Calculated properties

Calculations on a neutral O interstitial in Ac2MnO2Se2 [P-1] (28-atom cell) with RS-DDH yield a calculated maximum gap around the Fermi energy of 2.623 eV, a calculated energy gap between occupied and unoccupied states of 2.623 eV, a total spin magnetic moment of the cell of 0.000 μ_B and a highest spin magnetic moment among all atomic sites of 4.197 μ_B.

Calculations on the (100) surface of NbFeNi2 [I4/mmm] (3.6 Å film) with DFT-PBEsol yield an electronic DOS in a window of about ±0.2 eV centered on the Fermi energy of 1.157 states/eV per atom, a spin polarization P close to the Fermi level of -4.97 % and a highest spin magnetic moment among all atomic sites of 1.821 μ_B.

Calculations on InNi$_{2}$Y [P6$_{3}$/mmc, No. 194] with MACE-MPA-0 (machine-learned potential) yield a volume per atom of 18.3 Å³ per atom.

With PET-OMat-S (machine-learned potential), we obtain for Ni$_{5}$Co$_{4}$Fe$_{4}$ [I4/m, No. 87] (remark: without LO-TO splitting) a highest-frequency Γ mode without LO–TO splitting of 268 cm^-1.

Calculations on a neutral germanium-site vacancy (site 11 of 11) in SnGe$_{11}$ [Pm, No. 6] (24 atoms per supercell) with DFT (r2SCAN) yield an average outward relaxation of the first-neighbor shell around the defect of -0.102 Å and a largest host-atom relaxation distance of 0.399 Å.

With hybrid DFT (HSE06), we obtain for the (110) surface of Sn2GeSi [I-42d] (8.6 Å film, hydrogen-capped) a calculated direct gap E$_{g}$,dir of 1.705 eV.

With HSEsol, we obtain for Ga$_{3}$Zn$_{3}$Hf [R$\bar{3}$m, No. 166] an incompressibility of 90 GPa.

Calculations on the (100) face of Ni$_{6}$Fe$_{5}$Mn [C2/m, No. 12] (6.1 Å thick layer) with PBEsol+DMFT yield a largest local d moment surviving at long times in the paramagnet of 3.041 μ_B and a largest instantaneous d-shell moment m$_{inst}$ of 3.331 μ_B.

With HSE12s, we obtain for Al$_{6}$RhIr$_{3}$ [P3m1, No. 156] an electronic DOS in a window of about ±0.4 eV centered on the Fermi energy of 0.405 states/eV per atom.

Calculations on an oxygen dopant on a nitrogen site (next to 1 Al) in AlIn$_{3}$N$_{3}$P [P3m1, No. 156] (substitution level 1/12) with DFT (r2SCAN) yield an electronic DOS in a window of about ±0.4 eV centered on the Fermi energy of 0.098 states/eV per atom.

Calculations on Ni$_{3}$Fe$_{4}$ [P$\bar{1}$, No. 2] with hybrid DFT (HSE06) (remark: doubtful: the cells may be in different spin or electronic states, so their differences needn't come from the stated change) yield an electronic DOS in a window of about ±0.4 eV centered on the Fermi energy of 0.324 states/eV per atom, a spin polarization P close to the Fermi level of -36.17 % and a highest spin magnetic moment among all atomic sites of 3.286 μ_B.

With GW (G0W0@HSE06), we obtain for HgCd$_{2}$S$_{2}$Te [I$\bar{4}$m2, No. 119] a calculated maximum gap around the Fermi energy of 0.970 eV and a calculated energy gap between occupied and unoccupied states of 0.970 eV.

With hybrid DFT (HSE06), we obtain for a chromium dopant on a tungsten site (site 3 of 3) in AlW$_{5}$Ta$_{6}$ [C2/m, No. 12] (substitution level 1/10) a substitution energy of 1.21 eV.

With hybrid DFT (HSE06), we obtain for a neutral tellurium-on-tin antisite in MoSnTe$_{4}$ [P$\bar{6}$m2, No. 187] (24-atom host supercell, chemical potentials taken from the elemental phases) (remark: doubtful: it includes the strain energy of another functional's geometry) a formation enthalpy of 0.43 eV.

With DFT-PBEsol, we obtain for a neutral ruthenium-on-rhodium antisite (site 1 of 2) in Rh$_{3}$Ru [I4/mmm, No. 139] (supercell of 32 atoms, under rhodium-rich conditions) a formation enthalpy of -0.02 eV.

With DFT (r2SCAN), we obtain for a neutral Ba vacancy in BaAgInP2 [C2/m] (30-atom cell) an average outward relaxation of the first-neighbor shell around the defect of 0.023 Å and a largest host-atom relaxation distance of 0.309 Å.